Computed values

[HSE06 ΔSCF on r2SCAN geometries] low-density amorphous InGaZnO4 (4.75 g/cm³), In atom (with a share of the trapped electrons; neighbours O at 2.24, 2.25, 2.44 and 2.63 Å; nearest metal Ga at 3.15 Å; 3.74 Å from the defect) at an O vacancy holding one H (charge -1; as H on metal; the missing O was bonded to 2 In and 1 Ga; nearest metals Ga at 1.7 Å, In at 2.6 Å, Ga at 3.2 Å, Zn at 3.3 Å and In at 3.5 Å) (remark: not checked against measurements; a learned potential made the glass; it may ionize in a larger cell; metals trap two of the electrons, and in HSE06 such forms are almost never as stable as charge +1; without the cell's charged background, about 0.2 eV higher per unit of positive charge): In 3d core-level binding energy shift relative to the In average in the defect-free film = -1.47 eV